{"formula": "ordered Mo0.75W0.25O3", "sg": "No. 1", "xc": "PBEsol", "volumetric mass density [g/cm3]": 5.157, "length of lattice vector a [Å]": 5.211, "b [Å]": 5.290, "cell length c [Å]": 7.753, "mean interatomic distance between tungsten and its 6 nearest neighbouring atoms [Å]": 1.930, "mean interatomic distance between molybdenum and its 6 nearest neighbouring atoms [Å]": 1.931}
{"formula": "SnPb3", "sg": "No. 156", "xc": "LDA", "volumetric mass density [g/cm3]": 8.148, "mean nearest-neighbor separation [Å]": 2.892, "length of lattice vector a [Å]": 4.724, "cell length c [Å]": 7.807, "mean interatomic distance between lead and its 4 nearest neighbouring atoms [Å]": 2.912}
{"formula": "Na2TaNbO6", "sg": "No. 5", "xc": "PBEsol", "volumetric mass density [g/cm3]": 5.108, "mean nearest-neighbor separation [Å]": 2.037, "length of lattice vector a [Å]": 5.154, "b [Å]": 9.636, "cell length c [Å]": 5.563, "interaxial angle β in the conventional cell [deg]": 101.9}
{"formula": "Al3InSb3As", "sg": "No. 160", "xc": "PBE", "volumetric mass density [g/cm3]": 4.419, "mean nearest-neighbor separation [Å]": 2.621, "length of lattice vector a [Å]": 8.767, "cell length c [Å]": 10.77, "mean interatomic distance between antimony and its 4 nearest neighbouring atoms [Å]": 2.724, "mean interatomic distance between arsenic and its 4 nearest neighbouring atoms [Å]": 2.588}